Computed values

At the ωB97M-V/SMD//B3LYP-D4 with no outer waters level, the aqueous [Hg(CH3N5)(OH)(H2O)2]⁺ ion (distorted seesaw, singlet, ligand bound by 1 ring N, protonated at ring N; ligand, in any protonation state: 5-aminotetrazolate) shows an intrinsic atomic orbital partial charge on mercury of 1.37 e, an intrinsic atomic orbital charge on the 5-aminotetrazolate ligand of 0.20 e, an intrinsic atomic orbital (IAO) charge of the hydroxo ligand of -0.65 e, an average IAO charge per water ligand of 0.04 e and a maximum hydrogen IAO charge of 0.427 e. At the ωB97M-V/SMD//B3LYP-D4 with no outer waters level, aqueous [Hg(OH)2(H2O)] (T-shaped, singlet) shows an intrinsic atomic orbital partial charge on mercury of 1.32 e, a mean IAO partial charge on the OH ligands of -0.66 e, an intrinsic atomic orbital (IAO) charge of the aqua ligand of 0.01 e and a maximum hydrogen IAO charge of 0.418 e. At the ωB97M-V/SMD//B3LYP-D4 with no outer waters level, [Hg(NH3)6]²⁺(aq) (six-coordinate octahedral, total spin 0) shows an intrinsic atomic orbital partial charge on mercury of 1.42 e, an average IAO charge per NH3 ligand of 0.10 e and a maximum hydrogen IAO charge of 0.326 e.